* Al at the Σ5 (310)[001] symmetric tilt grain boundary in fcc Ir, substituting for Ir, 1.07 solute atoms per nm²: r2SCAN meta-GGA shortest Al-Ir distance 2.44 Å, Bader charge of the Al solute 2.28 e, expansion normal to the boundary, relative to the clean one -0.02 Å